Cu3VSe4 (P-43m) / MACE-MPA-0+D3(BJ) (machine-learned potential) / lowest optical-branch frequency at the BZ center (negative for an imaginary mode) 68.80 1/cm
MoB$_4$ (Immm, #71) / DFT (PBEsol) / lowest optical-branch frequency at the BZ center (negative for an imaginary mode) 329.9 1/cm